## trigonal hafnium zirconium titanium sulfide (HfZrTi2S8) (P3m1, No. 156)
PBE+D3(BJ) results
a-axis length: 3.503 Å
c-axis length: 22.45 Å